Calculated properties

r2SCAN on r2SCAN+rVV10 geometries gives a surface O atom (bonded to 2 Si; 0.4 Å below the surface's top heavy atom; one of 16 alike) of α-cristobalite SiO2(101) with 4.9 Si-H per nm² a ground-state Bader charge of O of -1.63 e and a Bader charge on core-ionised O, counting the hole's positive charge of -0.90 e.
r2SCAN predicts that the point defect Li_Hf in monoclinic HfO₂ (in the q = -3 charge state) has a Bader charge on a single O atom at 1.9 Å from the defect centre of -1.27 e, a Bader charge on a single O atom at 2.0 Å from the defect centre of -1.27 e, a Bader charge on a single O atom at 2.2 Å from the defect centre of -1.27 e, a Bader charge on a single O atom at 2.3 Å from the defect centre of -1.32 e, a Bader charge on a single O atom at 2.4 Å from the defect centre of -1.31 e and a Bader charge on a single O atom at 2.5 Å from the defect centre of -1.33 e.
r2SCAN predicts that a nearest-neighbor V_O–C_O pair in α-Al₂O₃ [R-3c] (in the q = +2 charge state) has a Bader charge on a single O atom at 3.8 Å from the defect centre of -1.68 e.
r2SCAN gives the point defect Znᵢ in ZnGaInO₄ [P2/m] (Ga and Zn ordered in rows, charge +2, on the In site with 6 O at 2.17 to 2.23 Å, atom: O with 2 Zn at 1.94 to 2.13 Å and 2 In at 2.19 Å, 1.9 Å from the defect) (remark: metastable, as the same atoms form a lower defect) a ground-state Bader charge of O of -1.27 e and a defect-induced change in the Bader charge on oxygen of 0.01 e.
r2SCAN on r2SCAN+rVV10 geometries gives an O atom (in ClMoO2; bonded to Mo; accepting an H bond from N; one of 2 alike) of the adsorbed product of the step N-H* + MoO2Cl2 → N-MoO2Cl* + HCl on (NH₂ + H)/AlN(10-10) (one Al-NH₂ bond per top Al, one N-H bond per top N) (surface coverage 1.08 nm⁻²) (remark: the product may have lower forms) a ground-state Bader charge of O of -0.94 e, a Bader charge on core-ionised O, counting the hole's positive charge of -0.62 e, a number of electrons gained by the adsorbate on core-hole formation from Bader analysis, which overestimates the charge transfer of 0.38 and an initial-state O 1s CLS range over like atoms (max − min) of 0.32 eV.
r2SCAN on r2SCAN+rVV10 geometries predicts that an O atom (bonded to H and C; accepting an H bond from N, donating an H bond to O) of intact adsorbed hexafluoroacetylacetone (enol) on β-Si₃N₄(0001) slab terminated by 6.0 NH₂ and 6.0 NH per square nanometer of surface (surface coverage 0.67 nm⁻²) (remark: at best metastable, as a reacted form is lower) has a ground-state Bader charge of O of -1.24 e, a Bader charge on core-ionised O, counting the hole's positive charge of -0.72 e and a number of electrons gained by the adsorbate on core-hole formation from Bader analysis, which overestimates the charge transfer of 0.21.
r2SCAN on r2SCAN+rVV10 geometries predicts that an O atom (in C9H9O3Ru; bonded to C, and to Ru of the surface; one of 2 alike) of the adsorbed product of the step Ru(dmbd)(CO)3 → C9H9O3Ru* + H* (Ru(dmbd)(CO)3 dissociates at a C-H bond of one of the diene's methyls; dmbd = 2,3-dimethylbutadiene) on Ru(0001)-(2×2) with 0.25 ML of O in hcp sites (surface coverage 0.99 nm⁻²) (remark: the product may have lower forms) has a ground-state Bader charge of O of -1.11 e, a Bader charge on core-ionised O, counting the hole's positive charge of -0.74 e, a number of electrons gained by the adsorbate on core-hole formation from Bader analysis, which overestimates the charge transfer of 0.85 and an initial-state O 1s CLS range over like atoms (max − min) of 0.30 eV.
r2SCAN predicts that the point defect V_Zr in monoclinic ZrO₂ (in the q = -4 charge state) has an O Bader charge averaged over 2 atoms located 2.2 Å from the center of the defect of -1.20 e, an O Bader charge averaged over 2 atoms located 2.4 Å from the center of the defect of -1.25 e, an O Bader charge averaged over 3 atoms located 2.5 Å from the center of the defect of -1.29 e, a Bader charge on a single Zr atom at 3.2 Å from the defect centre of 2.62 e, a Zr Bader charge averaged over 2 atoms located 3.3 Å from the center of the defect of 2.64 e and a Zr Bader charge averaged over 3 atoms located 3.4 Å from the center of the defect of 2.64 e.
r2SCAN predicts that a nearest-neighbor Hᵢ–V_La pair in rhombohedral AlLaO₃ [R-3c] (charge -2, atom: O with 1 H at 0.97 Å, 2 Al at 1.99 Å and 3 La at 2.72 to 3.13 Å, 1.0 Å from the defect) has a ground-state Bader charge of O of -1.49 e and a defect-induced change in the Bader charge on oxygen of 0.06 e.
r2SCAN predicts that Ge on Zn's site in wurtzite ZnO [P63mc] (charge +2, atom: O with 1 Ge at 1.79 Å and 3 Zn at 2.11 to 2.13 Å, 1.8 Å from the defect) has a ground-state Bader charge of O of -1.28 e and a defect-induced change in the Bader charge on oxygen of -0.01 e.
r2SCAN gives a nearest-neighbor Oᵢ–Sn_In pair in bixbyite In₂O₃ [Ia-3] (+1 charge state, on the indium site with 6 oxygen neighbors between 2.13 and 2.23 Å) a Bader charge on a single O atom at 1.0 Å from the defect centre of -0.71 e, a Bader charge on a single O atom at 2.1 Å from the defect centre of -0.72 e, an O Bader charge averaged over 3 atoms located 2.2 Å from the center of the defect of -1.29 e, a Bader charge on a single O atom at 2.4 Å from the defect centre of -1.29 e, a Bader charge on a single O atom at 3.0 Å from the defect centre of -1.28 e and a Bader charge on a single In atom at 3.1 Å from the defect centre of 1.94 e.
r2SCAN predicts that a nearest-neighbor V_Ga–Si_Ga pair in monoclinic Ga₂O₃ (charge -2, on the Ga site with 4 O at 1.84 to 1.87 Å, atom: O with 3 Ga at 1.89 to 1.94 Å, 2.0 Å from the defect) has a ground-state Bader charge of O of -1.27 e and a defect-induced change in the Bader charge on oxygen of 0.04 e.
r2SCAN predicts that the point defect Si_Hf in zircon-type HfSiO₄ (charge -2, atom: O with 2 Si at 1.63 to 1.91 Å and 1 Hf at 2.22 Å, 1.9 Å from the defect) has a ground-state Bader charge of O of -1.58 e and a defect-induced change in the Bader charge on oxygen of -0.10 e.
r2SCAN on r2SCAN+rVV10 geometries predicts that an O atom (bonded to H and O, and to Ir of the surface) of intact adsorbed H2O2 on pristine iridium (111) substrate (surface coverage 0.98 nm⁻²) (remark: at best metastable, as a reacted form is lower) has a ground-state Bader charge of O of -0.66 e, a Bader charge on core-ionised O, counting the hole's positive charge of -0.55 e and a number of electrons gained by the adsorbate on core-hole formation from Bader analysis, which overestimates the charge transfer of 0.73.
r2SCAN on r2SCAN+rVV10 geometries predicts that an O atom (bonded to C and P; one of 3 alike) of gaseous triethoxyphosphine (P(OEt)3) (isolated molecule) has a ground-state Bader charge of O of -1.34 e and a Bader charge on core-ionised O, counting the hole's positive charge of -0.78 e.
r2SCAN predicts that an O atom (bonded to 1 Al at 1.85 Å and 3 Zr at 2.27 to 2.29 Å; bonded to the added Al; 4.4 Å into the monoclinic ZrO2(010) from the electrode's outer plane) at Al on Zr's site (3.4 Å into the monoclinic ZrO2(010) from the electrode's outer plane) in a stack of TiN(001)/m-ZrO₂(010)/TiN(001) stack with 5.5 extra O atoms per nm² (remark: one small model of the interface; includes a wider rearrangement of the stack; atoms move off their sites) has a ground-state Bader charge of O of -1.50 e and an increase in electron population on the core-hole atom from states within about 1 eV of the Fermi energy of 0.00.